Computed values

Calculations on the reaction Si-H* + BCl3 → Si-BCl2* + HCl (ligand exchange on a hydrogen-ended surface) on Si(111), with one H on each top Si atom (1.15 nm² cell) with HSE06-D3(BJ)//r2SCAN+rVV10 (remark: its k-points omit Γ, so the gap may be too wide) yield a lowest unoccupied level of the slab (after the step, with any gaseous product gone, relative to vacuum) of -3.56 eV.
Calculations on the etch step (*O)3SiH + HF(g) → (*O)3SiF + H2(g) (HF replacing H) on α-cristobalite SiO₂(101) surface with 4.9 single silanols/nm² (1.63 nm² supercell) with HSE06-D3(BJ)//r2SCAN+rVV10 yield a lowest unoccupied level of the slab (after the step, with any gaseous product gone, relative to vacuum) of -1.42 eV.